Calculated properties

With transition-state theory on HSE06-D3(BJ)//r2SCAN+rVV10, we obtain for the reaction GeH3CH3(g) → GeH2CH3* + H* (dissociative adsorption) at two neighbouring rebonded atoms at a step's foot (bare Si and bare Si) on otherwise H-terminated Si(001)-(2×1) with rebonded SB steps (4.73 nm² cell) (remark: r2SCAN+rVV10 missed its lab check on barriers) a log10 of the reaction rate per free site in s⁻¹ from the gas at 1 Torr and 400 °C of 4.4, a log10 of the reaction rate per free site in s⁻¹ from the gas at 1 Torr and 600 °C of 3.9, a log10 of the reaction rate per free site in s⁻¹ from the gas at 1 Torr and 800 °C of 3.6, a log10 of the reaction rate per free site in s⁻¹ from the gas at 1 Torr and 1000 °C of 3.4, a log₁₀ of the first-order rate constant for reaction from the adsorbed state, in s⁻¹, at 400 °C of 11.4 and a log₁₀ of the first-order rate constant for reaction from the adsorbed state, in s⁻¹, at 600 °C of 11.6.

Calculations on the etch step (*O)3Si(OH) + HBr(g) → (*O)3SiBr + H2O(g) (HBr replacing OH) on α-cristobalite SiO2(101) with 4.9 single silanols per nm² (1.63 nm² cell) with transition-state theory on HSE06-D3(BJ)//r2SCAN+rVV10 (remark: r2SCAN+rVV10 missed its lab check on barriers) yield a log10 of the reaction rate per free site (s⁻¹) from the gas at 1 Torr and 25 °C of -9.8, a log10 of the reaction rate per free site (s⁻¹) from the gas at 1 Torr and 250 °C of -4.6, a log10 of the reaction rate per free site (s⁻¹) from the gas at 1 Torr and 600 °C of -1.7, a log10 of the first-order rate constant in s⁻¹ for reaction of the adsorbed reactant at 25 °C of -6.1, a log10 of the first-order rate constant in s⁻¹ for reaction of the adsorbed reactant at 250 °C of 2.0 and a log10 of the first-order rate constant in s⁻¹ for reaction of the adsorbed reactant at 600 °C of 6.2.